DFT results

r2SCAN predicts that B1 ZnO (under 12 GPa) has a mh* (harmonic average over directions) of 0.760 mₑ. Experimentally, ZnO (wurtzite, P63mc) at ambient pressure has a hole mass of 0.59 m_e (single value).